Computed values

Mo4GaGeC2 (No. 187), uniaxial [0001] strain of -4.5%, laterally clamped by LDA → electronic density of states near the Fermi level (within about 0.2 eV) 0.511 states/eV per atom
Rh3Ag2Cu2 (I4mm) by TPSS → electronic density of states near the Fermi level (within about 0.2 eV) 0.976 states/eV per atom
Pb3Sn2HgSe6 (No. 12) by r2SCAN → Hill shear modulus 20.88 GPa, VRH-averaged elastic modulus E 53.31 GPa, Voigt-Reuss-Hill Poisson ratio ν_VRH 0.276, speed of sound (longitudinal, polycrystalline) 2.986 km/s, vt (polycrystal) 1.660 km/s
Zr2N2O (No. 139) by MS0 (remark: doubtful) → hole conductivity effective mass (directional harmonic mean) 0.675 m_e
BeCu2GeO4 (No. 82) by PBEsol (remark: without LO-TO splitting) → highest optical phonon frequency at Γ 723 cm⁻¹
CsRbLi2Br4 (No. 44), shear strain of +2.4% between the [100] and [010] directions by PBEsol → calculated min. direct gap 4.172 eV
CaLaCd (No. 107) by vdW-DF-cx → K0 36 GPa
TiMnIr (No. 74) by PET-OMat-S (machine-learned potential) → min. optical phonon freq. at Γ (imag. as negative) 25.11 cm⁻¹
Pb5Sn2S7 (Immm) by r2SCAN (remark: doubtful: the gap is so narrow that the bands may be inverted) → hole conductivity effective mass (directional harmonic mean) 0.100 m_e
VRu2HfN4 (No. 156), in the VRu2MoN4 lattice by r2SCAN → calculated E_gap 0.00 eV
Lu2AlNbO7 (No. 8) by r2SCAN (remark: doubtful) → hole conductivity effective mass (directional harmonic mean) 3.288 m_e
Ti4AuIn3 (No. 123) by r2SCAN+SOC → electronic density of states near the Fermi level (within about 0.2 eV) 0.804 states/eV per atom
SrPdGe3 (No. 107) by PET-OMAD-S (machine-learned potential) → K0 75 GPa
BaTiRuO6 (No. 162) by optPBE-vdW (remark: doubtful: it includes the strain energy of another functional's geometry) → energy relative to the P312 ordering 56.95 meV atom⁻¹
Y4SiO8 (No. 12) by r2SCAN → mean atomic volume 13.7 Å³ per atom
MnPd5 (Amm2) by MACE-MPA-0 (machine-learned potential) → mean atomic volume 15.5 Å³ per atom